Computed values

α-cristobalite SiO2(101) with 4.9 single silanols per nm², C atom (bonded to 3 H and C) of intact adsorbed AlH3(NEtMe2), coverage 0.61 per nm² / HSE06 ΔSCF on r²SCAN+rVV10 geometries (remark: its lab check passed, but had no case like this) / C 1s XPS binding energy referred to the vacuum level of the surface before adsorption and calibrated to a single measured peak 290.37 eV